DFT results

## As$_{3}$K$_{5}$Sr$_{2}$ (No. 139)
DFT (PBE) results
remark: doubtful: the gap is so narrow that the bands may be inverted
conduction-band effective mass: 0.12 m_0